Formula  System  Functional  Remark  Barrier height from the separately adsorbed reactants [eV]
the reaction MoH2Cp2* + H* → MoH2(Cp)* + CpH* on Mo(321) precovered with 10.8 H per nm²  1.67 nm² cell  RPBE//rev-vdW-DF2  an adsorbate's ring lies on the surface, and has nearly left its metal; a lower path, on which other bonds change too, may exist; only an estimate, as no saddle converged  1.66
the reaction SiH4* + Cl* → SiH3* + HCl* on Rh(211) precovered with 5.6 Cl per nm²  1.07 nm² cell  optB88-vdW//rev-vdW-DF2  the same calculation in rev-vdW-DF2 missed its lab check on clean surfaces' barriers; an adsorbed state may be short-lived; only a state on top of the layer, and a chemisorbed one may have been missed; it may split as it lands; only an estimate, as no saddle converged  0.48